Calculated properties

Ir12Co2Ni (space group I4/m, #87)
functional: DFT (r2SCAN)
ρ: 20.06 g/cm^3
average nearest-neighbour interatomic distance: 2.662 angstrom
lattice constant a: 6.000 angstrom
c lattice constant: 11.42 angstrom
average distance between Ni and its 12 nearest neighbours: 2.684 angstrom
average distance between Co and its 12 nearest neighbours: 2.680 angstrom

Mg2ZnSb2 (space group P3m1), neutral Zn vacancy, 45-atom cell, from the pure elements
functional: hybrid DFT (HSE06)
remark: doubtful: it includes the strain energy of another functional's geometry
E_f: 1.3 eV

AgAlSe2 (space group R-3m, #166)
functional: DFT (r2SCAN)
enthalpy of formation: -0.6 eV/atom

Be12Ti (space group C2/m, #12), neutral Be-site vacancy (V_Be) (12-fold site), simulation box of 26 atoms
functional: DFT-PBEsol
remark: doubtful: it relaxed to a cell whose proportions differ from the given one's by over 8%
density of states N(E) averaged over approximately E_F ± 0.4 eV: 0.222 states/eV per atom

YB2C2 (space group I4/mcm, #140), (101) surface plane, 12.7 Å thin film
functional: DFT-PBEsol
work function φ: 3.3 eV

AgCu7 (space group Cmmm), neutral Ag vacancy, 32-atom cell
functional: DFT (LDA)
density of states N(E) averaged over approximately E_F ± 0.4 eV: 0.298 states/eV per atom

Ti2AlN MAX phase, P dopant on a N site (P_N), 1 of 8 replaced
functional: r2SCAN+rVV10
density of states N(E) averaged over approximately E_F ± 0.4 eV: 0.430 states/eV per atom

Rh3Ni4 (space group I4/mmm, #139)
functional: DFT (LDA)
remark: doubtful: it includes the strain energy of another functional's geometry
enthalpy of formation: 0.1 eV/atom

La3NiSi3 (space group Imm2, #44), (010) surface plane, 10.8 Å thin film
functional: hybrid DFT (HSE06)
density of states N(E) averaged over approximately E_F ± 0.2 eV: 0.761 states/eV per atom

CaYS2 (space group P63/mmc), (11-20) surface, 9.7 Å film
functional: DFT (r2SCAN)
work function φ: 2.6 eV

WRu3Al2 (space group P4/mmm, #123)
functional: hybrid DFT (HSE06)
calculated bandgap energy: 0.0 eV

SrPt3Al2 (space group P6/mmm)
functional: mBEEF
density of states N(E) averaged over approximately E_F ± 0.4 eV: 0.287 states/eV per atom

cubic MgO2, Rh dopant on a Mg site (Rh_Mg), 1 of 8 replaced
functional: DFT (r2SCAN)
ΔE_sub: 5.7 eV

Ag2Cu3 (space group P42/m, #84), neutral Ag on the Cu site (Ag_Cu) (next to 6 Ag and 6 Cu), simulation box of 30 atoms
functional: DFT (r2SCAN)
density of states N(E) averaged over approximately E_F ± 0.4 eV: 0.270 states/eV per atom

TaWMo3 (space group Cm, #8), (010) surface plane, 4.5 Å thin film
functional: PET-OMAD-S (machine-learned potential)
surface formation energy: 3.0 J/m2

Mg2PdAu8 (space group C2/m, #12), (001) surface plane, 12.4 Å thin film
functional: DFT (r2SCAN)
work function φ: 4.8 eV